DFT results

- adsorbed NH₂N on Ir(100): rev-vdW-DF2 shortest adsorbate-to-substrate N–Ir bond distance 1.95 Å, N–N bond length in the adsorbate 1.30 Å, intra-adsorbate N–H bond length 1.02 Å